Calculated properties

When a Hf atom (bonded to 5 O at 2.00 to 2.08 Å and 1 Se at 3.15 Å; 1.6 Å into the amorphous HfO2 from the interface) in a stack of amorphous HfO2 on monolayer WSe2 is calculated with PBEsol ΔSCF on HSE06+D3(BJ) geometries (remark: atoms' shifts narrowly missed their lab check; one small model of the interface; the frozen core made Hf's shifts 21% too large in test molecules), the Hf 4f binding energy shift relative to the average inside the amorphous HfO2 is -0.17 eV, the Hf 4f XPS shift (initial-state part, referenced to the average peak position inside the amorphous HfO2 film) is -0.08 eV and the Hf 4f final-state shift vs. the mean BE inside the a-HfO2 layer is -0.09 eV.
We ran r2SCAN meta-GGA on an extra Cu atom in amorphous Pd80Si20 (relaxed from the largest voids, mean over sites) (remark: a learned potential made the glass) and found that its net Bader charge on Cu in the relaxed resting position is 0.21 e, its Bader volume of Cu at its equilibrium site is 11.0 Å3, its magnetic moment on Cu at its relaxed site is 0.0 Bohr magnetons and its nearest-neighbor distance of Cu in the relaxed structure is 2.45 angstrom.
We ran r2SCAN ΔSCF on HSE06 geometries on a Si atom (bonded to 3 N at 1.76 to 1.82 Å; 1.6 Å from the defect's centre; 3.8 Å into the amorphous Si3N4 from the interface at the metal face (0001) of Al0.25Ga0.75N) at an N vacancy (charge -1; 3.4 Å into the amorphous Si3N4 from the interface at the metal face (0001) of Al0.25Ga0.75N) in a stack of Si3N4 on the polar faces of Al0.25Ga0.75N (remark: atoms' shifts narrowly missed their lab check; one small model of the interface; the frozen core made Si's shifts 12% too large in test molecules) and found that its Si 2p binding energy shift relative to the average inside the defect-free amorphous Si3N4 is -2.21 eV.
When an O atom (neighbours Ga at 1.89 Å (which has 4 O), Ga at 1.90 Å (4 O), In at 2.28 Å (6 O)) in amorphous InGaZnO4 (defect-free, quenched sample 5, 1 eV broadening, energy scale calibrated to ZnO's measured peak) is calculated with LAK with a full core hole on r2SCAN geometries (remark: not checked against measurements; a learned potential made the glass), the peak absorption cross section at the oxygen K edge (1st peak out of 3) is 1.18 Mb, the O K-edge XAS intensity at the top of peak 2 of 3 (as a cross section) is 1.02 Mb and the absolute height of the 3rd of 3 oxygen K-edge absorption peaks is 0.35 Mb.
When CO on the fluorinated (111) surface of bixbyite Y2O3 carrying 3.1 bridging F atoms per nm² (coverage 0.52 per nm², intact) is calculated with RPBE-D3//r2SCAN+rVV10 (remark: not checked against measurements), the adsorption energy, negative when adsorption is favourable is -0.35 eV.
When aniline adsorbed on bare α-quartz SiO2(0001), closed by siloxane bridges (coverage 0.70 per nm², intact) is calculated with r2SCAN+rVV10 (remark: not checked against measurements), the adsorption energy, negative when adsorption is favourable is -0.52 eV.
We ran rev-vdW-DF2 on the reaction NH3* + O* → NH2* + OH* on Rh(111) (remark: not checked against measurements) and found that its reaction energy with each species adsorbed separately is 0.42 eV.
We ran harmonic transition-state theory on r2SCAN+rVV10//rev-vdW-DF2 on the reaction CH2CHCH2* → CH2CHCH* + H* on Mo(110) (remark: the same calculation in rev-vdW-DF2 missed its lab check on barriers) and found that its lg(k_fwd/s⁻¹) at 200 °C is 8.7, its lg(k_fwd/s⁻¹) at 300 °C is 9.6, its lg(k_fwd/s⁻¹) at 400 °C is 10.3 and its log10 kb (s⁻¹ per site, unit coverages) at 300 °C is 5.2.
We ran HSE06 ΔSCF on r2SCAN+rVV10 geometries on a Ga atom (bonded to 3 C, and to O of the surface) of intact adsorbed GaMe3 on hydroxylated monoclinic HfO2(-111), with 2.3 terminal OH and 2.3 bridging OH per nm² (coverage 0.76 per nm²) (remark: its lab check passed, but had no case like this; its calibration, in a metal, may not carry over) and found that its EB(Ga 2p3/2) (adsorbate-free surface E_vac = 0, calibrated to one experimental line) is 1121.28 eV.
When an Ag-on-C substitution in 4H-SiC (on the 2b site with 4 Si neighbours at a mean 1.88 Å) is calculated with r2SCAN with HSE06 band edges (remark: a lower state may be missing), the E_ZPL (hole capture, initial charge +1) is 1.76 eV, the lattice reorganization energy λ (h⁺ capture, initial q = +1) is 0.25 eV, the mean energy of the phonons coupled to hole capture by a centre of charge +1 is 74 meV, the classical hole capture barrier (q = +1) is 2.28 eV and the emission linewidth at 300 K for hole capture by the +1 charge state is 0.34 eV.
When the gas-phase dissociation AuMe3(PMe3) → AuMe2(PMe3) + CH3 is calculated with ωB97M-V//ωB97X-D3(BJ) (remark: not checked against measurements), the bond strength (BDE, 0 K) is 2.48 eV.
We ran HSE06 hybrid DFT on an O atom (bonded to 4 Al at 1.81 to 2.01 Å; 5.8 Å into the amorphous Al2O3 from the interface) in a stack of Al2O3 on As-terminated In0.5Ga0.5As(001) (remark: one small model of the interface; the alloy is an ordered stand-in) and found that its ground-state intrinsic atomic orbital charge q_IAO of O is -0.86 e.